Simulation summary

| compound | space group | case | method | remark | result |
|---|---|---|---|---|---|
| Hg3 Te5 Zn2 | C2 | silver incorporated on the mercury sublattice (site 2 of 2), sublattice concentration 1/9 | r2SCAN+SOC | doubtful: it includes the strain energy of another functional's geometry | substitution energy 0.50 eV |
| Ga2 La1 Mg1 Ni2 | P3̄m1 | neutral antisite magnesium on the nickel sublattice, periodic cell with 24 atoms | HSE06 | - | N(E) within ~0.4 eV of EF 0.467 states/eV per atom |
| Ir1 Pt1 Sn4 Sr2 | Amm2 | - | SevenNet-l3i5 (machine-learned potential) | - | bulk modulus 53 GPa |
| Ge1 Ir1 Mg1(100) surface | P4/nmm | film thickness 6.1 Å | BLYP | doubtful: it includes the strain energy of another functional's geometry | γ_surf 0.84 J m-2 |
| Ga1 Hf6 In1 N1 | P3m1 | - | PET-OMAD-S (machine-learned potential) | - | isotropic shear modulus μ (Hill approximation) 51.37 GPa; modulus of elasticity (Hill average) 134.9 GPa; maximum zone-centre vibrational frequency of the computational cell 517.1 cm⁻¹; energy of mixing ΔE_mix (reference states: Hf₆In₂N and Hf₆Ga₂N, both in space group P3̄m1) 8.187 meV per atom; polycrystalline Poisson's ratio ν (Hill average) 0.313; longitudinal wave velocity of the polycrystalline aggregate 3.850 km s⁻¹ |
| Co1 Pd5 | Cmmm | - | r2SCAN | - | N(E) within ~0.2 eV of EF 0.957 states/eV per atom; spin polarization P close to the Fermi level -48.39 %; isotropic shear modulus μ (Hill approximation) 58.97 GPa; modulus of elasticity (Hill average) 159.2 GPa; max. atomic spin moment ms 2.378 Bohr magnetons; polycrystalline Poisson's ratio ν (Hill average) 0.350 |
| B2 ScPt(110) surface | - | film thickness 6.9 Å | PBEsol | - | N(E) within ~0.2 eV of EF 0.670 states/eV per atom |
| Ga1 Hf1 Si1 Zr3 | C2 | - | r2SCAN+SOC | - | N(E) within ~0.4 eV of EF 0.746 states/eV per atom; energy of mixing ΔE_mix (reference states: Zr₄GaSi and Hf₄GaSi, both in space group I422) 2.709 meV per atom |
| As1 N2 S1 Zr4(112̄0) surface | P6̄m2 | film thickness 8.4 Å | r2SCAN+D3(BJ) | - | work function Φ 3.21 eV |
| Al1 N3 Sc2 | Pmmn | gallium incorporated on the scandium sublattice (site 2 of 2), sublattice concentration 1/16 | r2SCAN | - | cell length a 3.052 Å; b-axis length 4.408 Å; c lattice constant 9.186 Å; mean dopant-site bond length (CN = 6) 2.169 Å; relative variation of the volume per atom -0.773 % |
| Mo5 N3 W1 | P3m1 | neutral vacancy on the nitrogen sublattice (site 1 of 3), 36-atom supercell, elemental reference states | r2SCAN+SOC | doubtful: it includes the strain energy of another functional's geometry | ΔEf 1.58 eV |
| Re1 S4 Sn1 | Pmma | - | r2SCAN+rVV10 | - | N(E) within ~0.4 eV of EF 0.363 states/eV per atom |
| Co12 P7 Y2 | P6̄ | - | r2SCAN+rVV10 | - | N(E) within ~0.4 eV of EF 0.425 states/eV per atom; spin polarization P close to the Fermi level 12.25 %; max. atomic spin moment ms 1.447 Bohr magnetons |
| ZrTi2SnS8 | P3m1 | neutral Ti vacancy (site 2 of 2), 36-atom cell | r2SCAN+D3(BJ) | - | calculated widest DOS gap near the Fermi level EF 0.574 eV; calculated energy of the lowest unoccupied state relative to the highest occupied state 0.574 eV |
| Hf1 Ni1 P1(112̄0) surface | P6₃/mmc | film thickness 3.7 Å | LDA | doubtful: it includes the strain energy of another functional's geometry | γ_surf 2.36 J m-2 |
| In3Se2S2 | C2/m | (001) surface, 6.6 Å film | MS-B86bl | doubtful: it includes the strain energy of another functional's geometry | γ_surf 0.15 J m-2 |
| Ir5 Ta3 | Cmmm | neutral vacancy on the tantalum sublattice (next to 10 Ir and 2 Ta), 32-atom cell, Ir-rich growth conditions | SevenNet-0 (machine-learned potential) | - | ΔEf 0.82 eV |
| C3 Hf1 Mo1 Ta2 | Cm | - | r2SCAN | - | atomic volume 12.4 A^3/atom |
| CaRuO3 | P6322 | - | r2SCAN | - | N(E) within ~0.4 eV of EF 0.570 states/eV per atom |
| Nb2W2Mo | Fmm2 | (010) surface, 9.0 Å film | r2SCAN+rVV10 | - | work function Φ 4.75 eV |
| N4 Nb1 Ta2 V1(112̄0) surface | P6̄m2 | film thickness 5.8 Å | r2SCAN+rVV10 | doubtful: it includes the strain energy of another functional's geometry | γ_surf 3.38 J m-2 |
| Li2 Pb1 S2 Se2 Sn1 | C2 | - | r2SCAN | - | cell length a 10.65 Å; b-axis length 6.856 Å; c lattice constant 6.801 Å |
| Ba1 In6 Mg2 Sr1 | C222 | - | PET-OMat-S (machine-learned potential) | - | isotropic shear modulus μ (Hill approximation) 19.51 GPa; modulus of elasticity (Hill average) 49.17 GPa; maximum zone-centre vibrational frequency of the computational cell 195.2 cm⁻¹; energy of mixing ΔE_mix (reference states: SrMgIn₃ and BaMgIn₃, both in space group I4̄m2) 2.810 meV per atom; polycrystalline Poisson's ratio ν (Hill average) 0.260; longitudinal wave velocity of the polycrystalline aggregate 3.340 km s⁻¹ |
| cubic calcium metasilicate perovskite | Pm3̄m | - | HISS | - | calculated widest DOS gap near the Fermi level EF 7.323 eV; calculated energy of the lowest unoccupied state relative to the highest occupied state 7.323 eV |